{"formula": "In3AlGa3SbAs6", "sg": "Cm", "xc": "r²SCAN", "maximum phonon frequency at Γ (simulation cell) [cm-1]": 341.2, "excess enthalpy over a mechanical mixture of Cm In3Ga4SbAs6 and Cm In3Al4SbAs6 [meV/atom]": -0.495}
{"formula": "SiF4", "sg": "I-43m", "case": "at 2 GPa", "xc": "PET-OMat-S+D3(BJ) (machine-learned potential)", "lowest optical phonon frequency at Γ (imaginary shown as negative) [cm-1]": 148.5}
{"formula": "AuAlSe2", "sg": "Pccm", "xc": "r²SCAN+D3(BJ)", "E_form [eV atom⁻¹]": -0.63}
{"formula": "ScAgZnAl", "sg": "F-43m", "xc": "GGA-PBEsol", "lowest optical phonon frequency at Γ (imaginary shown as negative) [cm-1]": 121.7}